[HSE] Bi2O2Se (I4/mmm) (remark: without LO-TO splitting): highest optical phonon frequency at Γ = 438 cm⁻¹
[HSE] PbO2 (C2/m), uniaxial strain ∥ [010]: +3%, transverse dimensions constant: ΔE vs. the undeformed cell = 10.42 meV atom⁻¹, applied uniaxial stress (σ > 0 for tension) = 7.206 GPa